Hf2TaNbMn4 (space group P4/mmm), 1 + 1 superlattice / DFT-PBEsol / density of states within about 0.4 eV of the Fermi level: 0.840 states/eV per atom / spin polarisation near the Fermi level: -17.96 % / largest spin moment on one atom: 0.300 μB
La2Pd2Ag (space group Cmmm) / SOGGA / density of states within about 0.4 eV of the Fermi level: 0.732 states/eV per atom
trigonal BaSi2 (space group P-3m1) / MS2 / density of states within about 0.4 eV of the Fermi level: 0.283 states/eV per atom
NiSnN2 (space group I-42d) / LAK (remark: doubtful: a missing or small moment may come from starting with too little spin, or none) / density of states within about 0.4 eV of the Fermi level: 0.770 states/eV per atom
Cr6CoRh (space group P-4m2), 2 + 2 superlattice / DFT-r2SCAN (remark: doubtful) / density of states within about 0.4 eV of the Fermi level: 0.899 states/eV per atom / spin polarisation near the Fermi level: 13.52 % / largest spin moment on one atom: 2.268 μB
RhCu4 (space group I4/m) / LDA+SOC (remark: doubtful: the average over energy may be far from the value at the Fermi level itself, and can even change the other way) / density of states within about 0.4 eV of the Fermi level: 0.637 states/eV per atom
CoPd3 (space group P63/mmc) / optPBE-vdW / density of states within about 0.4 eV of the Fermi level: 1.394 states/eV per atom / spin polarisation near the Fermi level: -61.90 % / largest spin moment on one atom: 2.054 μB [expt.: CoPd3 (phase not stated): ordered moment 2 μB (for Co, neutron diffraction)]
Nb2Ta2Co6AgIr (space group R3m), 1 + 1 superlattice / DFT-PBEsol / density of states within about 0.4 eV of the Fermi level: 1.361 states/eV per atom
CoNiSi2 (space group P21/m), 4 + 4 superlattice / DFT-PBEsol / density of states within about 0.4 eV of the Fermi level: 0.405 states/eV per atom / spin polarisation near the Fermi level: -18.28 % / largest spin moment on one atom: 0.424 μB
niobium diselenide (space group P63mc) / r2SCAN+D3(BJ) / density of states within about 0.4 eV of the Fermi level: 0.524 states/eV per atom
Ag2SnAs2 (space group P-3m1) / DFT-PBEsol / density of states within about 0.4 eV of the Fermi level: 0.421 states/eV per atom
Ti2TaMoCu2 (space group P4mm), 1 + 1 superlattice / DFT-r2SCAN / density of states within about 0.4 eV of the Fermi level: 0.716 states/eV per atom
YTi2Co (space group P21/m) / DFT-r2SCAN / density of states within about 0.4 eV of the Fermi level: 1.203 states/eV per atom
Co2NiCuIn4 (space group Pmm2) / AM05 / density of states within about 0.4 eV of the Fermi level: 0.630 states/eV per atom / spin polarisation near the Fermi level: -9.19 % / largest spin moment on one atom: 0.361 μB
Fe3Co2Ir2Cu (space group P4mm), 1 + 1 superlattice / WC / density of states within about 0.4 eV of the Fermi level: 0.940 states/eV per atom / spin polarisation near the Fermi level: -4.52 % / largest spin moment on one atom: 2.767 μB
NiMoAs2 (space group P63/mmc) / DFT-PBEsol / density of states within about 0.4 eV of the Fermi level: 0.418 states/eV per atom
TaWRh4Ni2 (space group Amm2), 1 + 1 superlattice / r2SCAN-L / density of states within about 0.4 eV of the Fermi level: 0.653 states/eV per atom
LaCuAu2 (space group Cmcm) / DFT-r2SCAN / density of states within about 0.4 eV of the Fermi level: 0.444 states/eV per atom
Sc3Sb2Te (space group P-3m1) / DFT-HSE06 / density of states within about 0.4 eV of the Fermi level: 0.327 states/eV per atom
Al4N2PAs (space group Amm2) / DFT-PBEsol / density of states within about 0.4 eV of the Fermi level: 0.148 states/eV per atom
LaCuInGa2 (space group Imm2) / vdW-DF / density of states within about 0.4 eV of the Fermi level: 0.328 states/eV per atom
Nb2SiB (space group P63/mmc) / DFT-PBEsol / density of states within about 0.4 eV of the Fermi level: 0.430 states/eV per atom
Fe3AlGe2 (space group P4/mmm) / DFT-HSE06 / density of states within about 0.4 eV of the Fermi level: 0.230 states/eV per atom
Mn2Co2SiGe (space group P-3m1), 2 + 2 superlattice / DFT-r2SCAN / density of states within about 0.4 eV of the Fermi level: 0.492 states/eV per atom / spin polarisation near the Fermi level: -16.04 % / largest spin moment on one atom: 3.586 μB